Simulation summary

## LiSnAs in R-3m, (10-11) surface, 7.2 Å film
DFT-PBEsol results
specific surface energy: 0.44 J/m²

## Ru4NiSi5 in C2/m, (100) surface, 17.6 Å film
TM results
remark: doubtful: it includes the strain energy of another functional's geometry
specific surface energy: 2.24 J/m²

## Ba2SH2 in P-3m1, (11-20) surface, 8.9 Å film
DFT-r2SCAN results
specific surface energy: 0.54 J/m²

## tetragonal Y4SiSe3 in I4/mmm, No. 139, (100) slab, 11.4 Å film
DFT-HSE06 results
remark: doubtful: it includes the strain energy of another functional's geometry
specific surface energy: 0.62 J/m²

## orthorhombic Y6RhZn5 in Cmmm, No. 65, (010) slab, 14.8 Å film
MACE-MPA-0 (machine-learned potential) results
specific surface energy: 0.98 J/m²

## tetragonal Mg3WRh4 in I4/mmm, No. 139, (100) slab, 10.9 Å film
SOGGA results
remark: doubtful: it includes the strain energy of another functional's geometry
specific surface energy: 2.08 J/m²

## trigonal Sr6Pt2Pd in P-31m, No. 162, (10-10) slab, 12.7 Å film
DFT-PBEsol results
specific surface energy: 0.67 J/m²

## trigonal PtAu2 in P-3m1, No. 164, (11-20) slab, 5.7 Å film
DFT-HSE06 results
remark: doubtful: it includes the strain energy of another functional's geometry
specific surface energy: 1.36 J/m²